Computed values

Ca2Y2CuAu3Si4 (space group P-3m1, no. 164), (01-12) surface plane
functional: r2SCAN
E_surf: 1.18 J m⁻²

Cs4PbMg3I12 (space group R-3m, no. 166), (10-14) surface plane
functional: r2SCAN
E_surf: 0.11 J m⁻²

AgAu2NbTe4 (space group P-42m, no. 111), (100) surface plane
functional: r2SCAN+rVV10
E_surf: 0.45 J m⁻²

chalcopyrite BeGeAs2, (101) surface plane
functional: r2SCAN
E_surf: 0.97 J m⁻²

CrZr2VN4 (space group Imma, no. 74), (110) surface plane
functional: r2SCAN
E_surf: 1.36 J m⁻²

WMo (space group Cmmm, no. 65), (113) surface plane
functional: r2SCAN
E_surf: 3.42 J m⁻²

ZnZr2Ti2N3 (space group P63/mmc, no. 194), (0001) surface plane
functional: r2SCAN
E_surf: 1.67 J m⁻²

LiSr2OsO6 (space group I4/m, no. 87), (100) surface plane
functional: r2SCAN
E_surf: 0.75 J m⁻²

Y5TaWO12 (space group P-1, no. 2), (-121) surface plane
functional: r2SCAN
E_surf: 1.24 J m⁻²

T2-phase Ta5GeB2, (001) surface plane
functional: r2SCAN
E_surf: 2.66 J m⁻²

RbMgWN3 (space group Cmcm, no. 63), (110) surface plane
functional: r2SCAN+rVV10
E_surf: 1.00 J m⁻²

Ti2AlGeSi2 (space group Amm2), (001) surface
functional: r2SCAN
E_surf: 1.61 J m⁻²

MgCd2TeSe2 (space group Cmc21, no. 36), (110) surface plane
functional: r2SCAN+rVV10
E_surf: 0.43 J m⁻²

Ti4Ni5Sb5 (space group I-4, no. 82), (121) surface plane, nonmagnetic calculation
functional: r2SCAN
E_surf: 1.57 J m⁻²

RbAg7Al7MoF32 (space group P1, no. 1), (001) surface plane
functional: r2SCAN
E_surf: 0.36 J m⁻²

AlB2-type TiB2, (10-11) surface plane
functional: PBEsol
E_surf: 3.50 J m⁻²

Sb3Te2S2 (space group C2/m, no. 12), (401) surface plane
functional: r2SCAN+rVV10
E_surf: 0.27 J m⁻²

NaTl3Ag2Mg2Hg2S10 (space group C222, no. 21), (201) surface plane
functional: r2SCAN
E_surf: 0.36 J m⁻²

Li2CuO2 (space group Immm), (011) surface
functional: r2SCAN+U+rVV10
E_surf: 1.47 J m⁻²

Sc3Fe5Co (space group P-3m1, no. 164), (01-13) surface plane
functional: r2SCAN
E_surf: 2.21 J m⁻²

Ga8BiAs7 (space group F-43m, no. 216), (311) surface plane
functional: r2SCAN
E_surf: 0.74 J m⁻²

Na3Ga3(TeO6)(AsO4)2 (space group P321), (11-21) surface
functional: PBEsol
remark: may be polar
E_surf: 0.90 J m⁻²

BaHgSe2 (space group Pca21, no. 29), (010) surface plane
functional: r2SCAN
E_surf: 0.31 J m⁻²

NaHf4GaPb2N2 (space group P63/mmc, no. 194), (0001) surface plane
functional: r2SCAN
E_surf: 0.39 J m⁻²